## InGaS2, two-dimensional (2D) nanosheet, two layers, parallel, S over In
BLYP+D3 results
remark: doubtful
ionization potential: 5.97 eV

## Sb2SeTe2, sheet, two layers, parallel, Se over a deeper Te
HSE06@PBE results
calculated band gap: 0.60 eV

## rock-salt TiN
PBEsol results
calculated band gap: 0.00 eV
measured: band gap = 0 eV (rock-salt (B1), a metal, no gap)

## SrPbPI, two-dimensional (2D) nanosheet, two layers, turned 180°, Pb over P
r²SCAN+rVV10 results
remark: doubtful
work function: 6.27 eV

## PbSnF2I2 (space group P4mm)
rev-vdW-DF2 results
formation energy: -1.65 eV per atom

## AsSbSe2Te, two-dimensional (2D) nanosheet, two layers, turned 180°, Se over As
vdW-DF-cx results
remark: doubtful: the k-points may have missed a band edge, or a crossing of bands
electron affinity: 4.90 eV

## chalcopyrite ZnGeP2 (space group I-42d)
HSE06@PBE results
calculated band gap: 1.87 eV
measured: band gap = 2.2 eV (chalcopyrite, 298 K)

## WS2, two-dimensional (2D) nanosheet, two layers, turned 180°, S over W
HSE06@PBE results
ionization potential: 5.48 eV

## Li2VSe2 (space group Fmm2)
PBEsol results
formation energy: -0.73 eV per atom

## FeI2, two-dimensional (2D) nanosheet, two layers, parallel, I over a deeper I
r²SCAN results
work function: 4.99 eV

## Sn2SSeTe2 (space group P3m1)
PBEsol results
density of states within about 0.4 eV of the Fermi level: 0.435 states/eV per atom

## GaAlNAs (space group P3m1)
MACE-MPA-0 (machine-learned potential) results
volume: 16.7 Å³ per atom

## Th2SiGeTe2 (space group P4/nmm), 2 + 2 superlattice
r²SCAN results
calculated band gap: 0.00 eV

## NbSSe, two-dimensional (2D) nanosheet, two layers, parallel, Se over a hollow
PBE results
remark: doubtful
work function: 5.76 eV

## ZrSSe, sheet, two layers, turned 180°, Se over S
PBE+D3(BJ) results
binding energy of the two layers: 0.279 J/m²

## Cd3STeSe (space group Pmm2), 1 + 1 superlattice
PET-OMAD-S+D3(BJ) (machine-learned potential) results
shear modulus (Hill average): 13.98 GPa
Young's modulus (Hill average): 38.64 GPa
Poisson's ratio (Hill average): 0.382
longitudinal speed of sound in a polycrystal: 3.572 km/s
transverse speed of sound in a polycrystal: 1.563 km/s
elastic Debye temperature: 173.4 K